Calculated properties

amorphous SiO2 with 4.1 OH per nm², MoF6 adsorbed on a full inhibitor layer of butylphosphonic acid (bound by BuPO3H2 + OH* → PC4H10O3* + H2O; 3.4 per nm²), less one molecule per cell,, 1.45 nm² cell by HSE06-D3(BJ)//r2SCAN+rVV10 (remark: not checked against measurements; includes a rearrangement of the surface; one patch of a glass that a learned potential made; the slab has a lower form) -> ΔE_ads for the molecularly adsorbed state (negative = stable) -0.97 eV